[PET-OMAD-S (machine-learned potential)] Pb2TeS in R-3m, (11-20) surface, 8.7 Å film: surface energy per unit area = 0.32 J/m²